DFT results

orthorhombic Ta2MoWN4 (space group Amm2); SCAN (remark: doubtful: it includes the strain energy of another functional's geometry); alloy formation enthalpy from the P-6m2 parent compounds Mo3WN4 and Ta3WN4: -1.657 meV/atom